DFT results

r²SCAN gives YZr2N2(105) in Immm, #71 a WF of 2.82 eV.

HSE06 predicts that garnet-type Sr3Tm2Ge3O12 (remark: 4f levels left out) has a calculated band gap of 5.08 eV.

r2SCAN+rVV10 predicts that CaBi4O9 in Cmc2_1, #36 has a volume per atom of 14.2 Å³ per atom.

r2SCAN0 predicts that CaFe2O4-type MgAl2O4 has a static ε_r of 14.3. As measured, MgAl2O4 (spinel, Fd-3m) has a static permittivity of 8.4 (single crystal, 298 K, at 1 MHz).

Boltzmann equation in r2SCAN gives BeCdSi2P4 in I-4, #82 a ratio of coherence conductivity κ_c to total lattice thermal conductivity κ_L at room temperature (BTE with the r2SCAN functional) of 0.34 %, a κ_L,max/κ_L,min at room temperature (r2SCAN, BTE) of 1.05, a worst-direction phonon thermal conductivity k_ph at room temperature (Boltzmann transport, r2SCAN) of 19.56 W/m-K, an average phonon linewidth-to-frequency ratio at room temperature from the Boltzmann transport equation with r2SCAN of 0.43 % and a directionally averaged lattice contribution to the thermal conductivity at room temperature (DFT, r2SCAN) of 20.2 W/m-K.

isotropic Eliashberg theory in r2SCAN gives Sc2BiTe in Pbcm, #57 an isotropic Migdal–Eliashberg critical temperature of 0.0 K.

r²SCAN gives ZrGeSi in Cmcm, #63 an unscreened plasma frequency along a of 4.14 eV, a b-axis plasma frequency of 2.43 eV and a plasma energy along the c direction of 4.39 eV.

r2SCAN with the coupling to phonons predicts that ScPdIn in P-62m, #189 has a Sommerfeld coefficient γ (r2SCAN, SOC-corrected where applicable) of 6.26 mJ/(mol K²).